First-principles data

crystal & space group & case & experimental value & theory & theoretical largest eigenvalue gap in the neighborhood of the Fermi level [eV] & theoretical HOMO-LUMO gap [eV] \\
\hline
Cd3HgTe4 & I-42m & - & Cd0.75Hg0.25Te (alloy, F-43m): optical gap = 1.03 eV (film, electrodeposited, annealed at 300 C, optical absorption) & DD-RSH-CAM & 1.265 & 1.265 \\
Pb5STe4 & C2/m & Na substituting for Pb (next to 6 Te), 1 in 15 & - & HSE06 & 1.183 & 0.000 \\
CdHg2Zn3Te6 & Pm & neutral Cd-on-Te antisite (site 1 of 6), 24-atom cell & - & HSE06 & 0.284 & 0.284 \\
β-yttrium disilicate & C2/m, monoclinic & germanium at the oxygen position (Ge_O) (site 3 of 3), 14.3% Ge doping & - & PBEsol & 1.227 & 1.227 \\